formula	case	method	remark	result
a-HfO$_{2}$ (6.7 OH/nm²)	tetrakis(dimethylamido)hafnium adsorbed on a full inhibitor layer of ethanol (bound by EtOH + OH* → C2H5O* + H2O; 5.9 per nm²), less one molecule per cell,, A = 1.19 nm² per cell	transition-state theory on r²SCAN+rVV10	not checked against measurements; one patch of a glass that a learned potential made; with estimated vibrations	Arrhenius activation energy of molecular desorption (250 °C) 0.73 eV; log10 of the prefactor of molecular desorption in s⁻¹ (250 °C) 19.1; log10 of the rate constant of molecular desorption in s⁻¹ (150 °C) 10.4; log10 of the rate constant of molecular desorption in s⁻¹ (250 °C) 12.1
methylated amorphous SiO2 (a model of SiOCH), with 2.8 Si-CH3 and 1.4 OH per nm²	tris(dimethylamino)(methyl)silane adsorbed, 1.45 nm² cell	transition-state theory on ωB97M-V//r²SCAN+rVV10	not checked against measurements; one patch of a glass that a learned potential made; the slab may have a lower form	Arrhenius activation energy of molecular desorption (250 °C) 0.79 eV; log10 of the rate constant of molecular desorption in s⁻¹ (150 °C) 9.0; log10 of the rate constant of molecular desorption in s⁻¹ (250 °C) 10.8; log10 of the rate constant of molecular desorption in s⁻¹ (350 °C) 12.0; log10 of the rate constant of molecular desorption in s⁻¹ (450 °C) 12.9
Ru(0001) (clean surface)	trichloro(cyclopentadienyl)hafnium adsorbed on a full inhibitor layer of (dimethylamino)trimethylsilane (bound by SiMe3(NMe2) → SiC5H14N* + ½ H2; 1.9 per nm²), less one molecule per cell,, A = 1.57 nm² per cell	transition-state theory on optB88-vdW//r²SCAN+rVV10	not checked against measurements; with estimated vibrations	Arrhenius activation energy of molecular desorption (250 °C) 2.41 eV; log10 of the rate constant of molecular desorption in s⁻¹ (150 °C) -9.7; log10 of the rate constant of molecular desorption in s⁻¹ (250 °C) -4.1; log10 of the rate constant of molecular desorption in s⁻¹ (350 °C) -0.4
a-Al$_{2}$O$_{3}$ (7.2 OH/nm²)	MoCl5 adsorbed on a full inhibitor layer of CF3C2H4SH (bound by CF3C2H4SH + OH* → C3H4SF3* + H2O; 2.7 per nm²), A = 1.11 nm² per cell	transition-state theory on r²SCAN+rVV10	not checked against measurements; one patch of a glass that a learned potential made; the slab has a lower form; with estimated vibrations	Arrhenius activation energy of molecular desorption (400 °C) 1.75 eV; log10 of the prefactor of molecular desorption in s⁻¹ (400 °C) 19.4; log10 of the rate constant of molecular desorption in s⁻¹ (250 °C) 2.5; log10 of the rate constant of molecular desorption in s⁻¹ (400 °C) 6.3; log10 of the rate constant of molecular desorption in s⁻¹ (550 °C) 8.7
bare W(110)	methoxo(methyl)bis(methylcyclopentadienyl)hafnium adsorbed on a full inhibitor layer of trimethoxy(propyl)silane (bound by Si(nPr)(OMe)3 → SiC5H13O2* + CH2O* + ½ H2; 2.0 per nm²), less one molecule per cell,, 1.48 nm² cell	transition-state theory on rev-vdW-DF2//r²SCAN+rVV10	not checked against measurements; the reference layer relaxed to a lower form; with estimated vibrations	Arrhenius activation energy of molecular desorption (250 °C) 1.70 eV; log10 of the rate constant of molecular desorption in s⁻¹ (150 °C) 1.8; log10 of the rate constant of molecular desorption in s⁻¹ (250 °C) 5.7; log10 of the rate constant of molecular desorption in s⁻¹ (350 °C) 8.4
amorphous Si$_{3}$N$_{4}$ slab terminated by F (4.3 per nm²) and NH (4.3 per nm²)	aniline adsorbed, A = 1.16 nm² per cell	transition-state theory on optB88-vdW//r²SCAN+rVV10	not checked against measurements; one patch of a glass that a learned potential made; the slab has a lower form	Arrhenius activation energy of molecular desorption (250 °C) 0.85 eV; log10 of the rate constant of molecular desorption in s⁻¹ (150 °C) 8.2; log10 of the rate constant of molecular desorption in s⁻¹ (250 °C) 10.2; log10 of the rate constant of molecular desorption in s⁻¹ (350 °C) 11.5; log10 of the rate constant of molecular desorption in s⁻¹ (450 °C) 12.4